First-principles data

| crystal | symmetry | system | functional | phonon frequency below which 50% of the heat is carried [cm-1] | phonon frequency below which 90% of the heat is carried [cm-1] |
|---|---|---|---|---|---|
| ReAlGe | I4mm | at 300 K | r2SCAN | 105 | 155 |
| RuAsP | P2/m | at 300 K | r2SCAN | 102 | 230 |
| BaAsF5 | P-1 | at 300 K | r2SCAN | 42 | 238 |
| Mn$_{2}$CrVSe$_{6}$ | R3 | T = 300 K | r2SCAN | 53 | 114 |